With optPBE-vdW, we obtain for a (001)-oriented surface of ordered Ga0.4Al0.6N (space group I4/mmm, #139) (10.3 Å film) a surface energy of 1.6 J/m2.
With r²SCAN, we obtain for a (100)-oriented surface of Ti2PtNi2 (space group P4/mbm, #127) (13.4 Å film) a work function of 4.0 eV.
Calculations on Sb incorporated on the Te sublattice (site 1 of 2) in ordered InTe0.5Se0.25S0.25 (space group R3m, #160) (1 in 8) with r²SCAN+D3(BJ) yield a change in volume per atom of -0.780 %.
With LDA, we obtain for Si incorporated on the In sublattice (site 1 of 7) in In7N3P3As (space group Cm, #8) (7.14% Si) a density of states within about 0.4 eV of the Fermi level of 0.117 states/eV per atom.